First-principles data

a free-standing (010) film of 2 cation layers cut from polar orthorhombic (Pca21) Hf0.5Zr0.5O2 (polar axis c, Hf and Zr in alternate planes, in-plane lattice relaxed, with areas as cut, bare) was studied in r²SCAN on r²SCAN+rVV10 geometries (remark: not checked against measurements; the film left that phase as it relaxed, and what it became depends on the search), where its excess energy per surface area (mean of both faces, relative to the crystal) equals 0.788 J/m² and its energy relative to the bulk monoclinic (P21/c) phase equals 708.2 meV per cation.